DFT results

Task: estimate the RPBE-D3//r²SCAN+rVV10 result for TiI4 on the Si(100)-(2×1):Cl surface, one Cl on every dimer atom (coverage 0.85 per nm², reacted: split into TiClI3 (with Cl from the surface, unbound) and I (on Si), 1 I-Ti bond opened) (remark: not checked against measurements; other products may be lower).
Answer: reaction energy for chemisorption from the gas, with reaction at the surface (negative = exothermic) -0.53 eV

Task: estimate the rev-vdW-DF2//r²SCAN+rVV10 result for CO on a-SiO2 with 2.1 OSiMe3 and 2.1 OH per nm² (coverage 0.69 per nm², reacted: C2H3O (with CH3 from the surface, on Si)) (remark: not checked against measurements; one small patch, and a learned potential made the glass; the surface is metastable, as it has a lower form; other products may be lower).
Answer: reaction energy for chemisorption from the gas, with reaction at the surface (negative = exothermic) -0.25 eV

Task: estimate the ωB97M-V//r²SCAN+rVV10 result for CF-adsorbed hydroxylated m-HfO2 (-111) surface, 2.3 bridging and 2.3 terminal OH groups/nm² (coverage 0.76 per nm², reacted: split into CO (with O from the surface, on Hf) and F (on Hf), 1 C-F bond opened) (remark: not checked against measurements; other products may be lower).
Answer: reaction energy for chemisorption from the gas, with reaction at the surface (negative = exothermic) -3.67 eV

Task: estimate the r²SCAN+rVV10 result for adsorbed SiHCl3 on bare Ru(0001) (coverage 0.99 per nm², reacted: split into SiCl2 (on Ru), H (on Ru) and Cl (on Ru), 1 Si-H and 1 Si-Cl bonds opened) (remark: this method missed its lab check; other products may be lower).
Answer: reaction energy for chemisorption from the gas, with reaction at the surface (negative = exothermic) -3.80 eV